SrTeO3 in P21/c was studied in DFT-r2SCAN, where its net magnetic moment equals 0.00 μB per atom.

W3MoC4 in Imm2 was studied in DFT-r2SCAN, where its net magnetic moment equals 0.00 μB per atom.

Al3Co4Y4Lu in Pm, monoclinic was studied in DFT-r2SCAN, where its net magnetic moment equals 0.01 μB per atom.

W4O11 in P2/m, monoclinic was studied in DFT-r2SCAN, where its net magnetic moment equals 0.00 μB per atom.

ZnCd2Se3 in Imm2, orthorhombic was studied in DFT-HSE06, where its net magnetic moment equals 0.00 μB per atom.

Within DFT-r2SCAN, Ba3InAs3 in Pnma is found to have a net magnetic moment of 0.00 μB per atom.

Ti7Hf3GdAsO24 in P1, triclinic was studied in DFT-r2SCAN (remark: the magnetic order is undecided), where its net magnetic moment equals 0.19 μB per atom.

Within DFT-r2SCAN, Sc4SiTe3 in P2/c, monoclinic is found to have a net magnetic moment of 0.00 μB per atom.

Within r²SCAN+rVV10, AcCsO2 in P6_3/mmc, hexagonal is found to have a net magnetic moment of 0.00 μB per atom.

InPtIrBa5 in Ima2, orthorhombic was studied in DFT-r2SCAN, where its net magnetic moment equals 0.00 μB per atom.

Within DFT-HSE06, InNa5O4 in Pmmn, orthorhombic is found to have a net magnetic moment of 0.00 μB per atom.

Y2ON in R-3m, rhombohedral was studied in DFT-r2SCAN, where its net magnetic moment equals 0.00 μB per atom.

Ti6Al4Na2RbN13 in P3m1, trigonal was studied in r²SCAN+rVV10, where its net magnetic moment equals 0.00 μB per atom.

Within r²SCAN+rVV10, AgAuSc2O4 in Pbcm is found to have a net magnetic moment of 0.00 μB per atom.

Within r²SCAN+rVV10, ZnIn2SiP4 in I-4 is found to have a net magnetic moment of 0.00 μB per atom.

Within DFT-r2SCAN, half-Heusler PtYSb is found to have a net magnetic moment of 0.00 μB per atom.